First-principles data

LaIrAs [I41md, tetragonal], uniaxial strain ∥ [100]: -1.5%
functional: r2SCAN
volume per atom: 22.1 Å3/atom

MgLa2CoO6 [R-3]
functional: r2SCAN
magnetization M: 0.10 μB/atom

Mg4Pt2PdIn [R-3m, rhombohedral]
functional: PET-OMat-S (machine-learned potential)
volume per atom: 17.3 Å3/atom

FeIr2Al4 [I4/mmm], on the lattice of FeCo2Al4
functional: PBEsol
electronic density of states near the Fermi level (within about 0.2 eV): 0.241 states/eV per atom
Voigt–Reuss–Hill shear modulus: 150.2 GPa
Hill-averaged Young's modulus: 386.4 GPa
C11: 450.4 GPa
C12: 215.2 GPa
C13: 219.3 GPa

Ga4Al2PSb5 [R3, rhombohedral], ε_biax = -3% in the (10-10) plane
functional: PBEsol
volume per atom: 26.2 Å3/atom

GaInPAs [I-4m2, tetragonal]
functional: r2SCAN
volume per atom: 24.2 Å3/atom

CaTiCl5 [C2/c, monoclinic]
functional: SevenNet-0 (machine-learned potential)
volume per atom: 27.3 Å3/atom

InGaMgO4 [R3m, rhombohedral]
functional: HSE06
calculated band-gap energy: 3.71 eV

LaLuO3 [P2/c, monoclinic]
functional: PBEsol
remark: doubtful
hole eff. mass (directional harmonic avg.): 2.079 mₑ

Ag2AuSn [P3m1, trigonal]
functional: PBEsol
electronic density of states near the Fermi level (within about 0.2 eV): 0.305 states/eV per atom

NbCo2Ag [Fm-3m, cubic]
functional: LDA
spectral reflectance at 589 nm: 53.80 %
index of refraction at 589 nm: 3.754
imaginary refractive index (589 nm): 3.147
index of refraction at 193 nm: 1.132
imaginary refractive index (193 nm): 1.650

HfAl2F8 [C2/m], on the lattice of HfGa2F8
functional: r2SCAN
bulk modulus B: 45 GPa

SnGe5Pb2 [Pmm2, orthorhombic]
functional: PBEsol
E_form: 0.17 eV atom⁻¹

Ca3CuN2O [P4/mmm], +2% uniaxial strain along [001]
functional: r²SCAN+D3(BJ)
volume per atom: 14.8 Å3/atom

Y6WO12 [R-3, rhombohedral], under an applied pressure of 8 GPa
functional: DD-RSH-CAM
calculated minimum direct band gap: 5.498 eV
median ħω of optical transitions: 11.76 eV

Ba2HfMoO6 [Fm-3m]
functional: PBEsol+SOC
calculated band-gap energy: 0.00 eV

WSSe [P-6m2, hexagonal], ε_biax = +0.5% in the (0001) plane
functional: LDA
effective mass of electrons: 0.41 mₑ

MoZn [I4/mmm, tetragonal]
functional: r²SCAN+rVV10
electronic density of states near the Fermi level (within about 0.2 eV): 0.336 states/eV per atom

SnRe2S5Te [P3m1]
functional: rev-vdW-DF2
electronic density of states near the Fermi level (within about 0.2 eV): 0.686 states/eV per atom

Ti3As [Pm-3n, cubic]
functional: rSCAN
remark: doubtful: it includes the strain energy of another functional's geometry
E_form: -0.56 eV atom⁻¹

Mo2Al3 [I4/mmm, tetragonal], ε_biax = +2.4% in the (001) plane
functional: PET-MAD-S 1.6 (machine-learned potential)
volume per atom: 16.0 Å3/atom

MgZnSn2As4 [Ama2, orthorhombic]
functional: HSE06
remark: doubtful: it includes the strain energy of another functional's geometry
total energy with respect to the I-4-ordered phase: 34.64 meV/atom

Nb2Al [I4/mmm], on the lattice of Nb2In
functional: HISS
electronic density of states near the Fermi level (within about 0.2 eV): 0.588 states/eV per atom
average Fermi velocity: 4.566 10⁵ m/s

VCu7 [Fm-3m, cubic]
functional: PBEsol
C44: 86.48 GPa
maximum site-projected spin moment: 2.035 μB
νH: 0.352
vL (polycrystal): 5.126 km/s
vt (polycrystal): 2.449 km/s
elastic Debye temperature θD: 360.1 K

AgZn5 [Cmmm]
functional: HSE06
E_form: 0.01 eV atom⁻¹

ZrNbV4 [Cm, monoclinic]
functional: PET-OMAD-S (machine-learned potential)
Voigt–Reuss–Hill shear modulus: 14.37 GPa
Hill-averaged Young's modulus: 41.73 GPa
νH: 0.452
vL (polycrystal): 4.818 km/s
vt (polycrystal): 1.430 km/s
elastic Debye temperature θD: 195.6 K

Fe3Co2Ni7 [C2, monoclinic], ε_biax = -2% in the (001) plane
functional: MEAM (force field)
energy difference ΔE with respect to the unstrained lattice: 11.64 meV/atom
average of the two in-plane principal stresses (tension taken as positive): -8.730 GPa

HfRu4Ge3 [Pmmm, orthorhombic]
functional: HSE06
electronic density of states near the Fermi level (within about 0.2 eV): 0.128 states/eV per atom

Nb10Mo [C2/m, monoclinic], under an applied pressure of 8 GPa
functional: r2SCAN
volume per atom: 17.0 Å3/atom

Fe5Co2Ni [R3m]
functional: MEAM (force field)
C44: 65.48 GPa
νH: 0.337
vL (polycrystal): 5.927 km/s
vt (polycrystal): 2.940 km/s
elastic Debye temperature θD: 435.3 K

Mn3Pd4 [C2/m, monoclinic]
functional: PET-OMat-S (machine-learned potential)
remark: not the ground state
bulk modulus B: 116 GPa

Sn2SeTe [Pmn21, orthorhombic]
functional: r²SCAN+rVV10
remark: doubtful: two programs disagree under rev-vdW-DF2
c lattice constant: 4.728 angstrom